Computed values

HfZrNbTe6 (space group P3m1, #156), biaxial ε_∥ = +0.8%, (0001) plane / HSE06 / near-Fermi-level density of states (DOS, window half-width ≈ 0.2 eV) 0.351 states/eV per atom
As3AlN3P (space group P3m1, #156) / PBEsol / near-Fermi-level density of states (DOS, window half-width ≈ 0.2 eV) 0.257 states/eV per atom
NbMoSeTe3 (space group P3m1, #156), biaxial ε_∥ = +3%, (0001) plane / optB86b-vdW / near-Fermi-level density of states (DOS, window half-width ≈ 0.2 eV) 0.623 states/eV per atom
TaCo2B2 (space group I4/mmm, #139), -2.25% biaxial strain in (110), no Poisson relaxation / HSE06 / near-Fermi-level density of states (DOS, window half-width ≈ 0.2 eV) 0.312 states/eV per atom / strain-induced change in total energy 25.73 meV/atom / ⟨σ_∥⟩ (tension positive) -20.63 GPa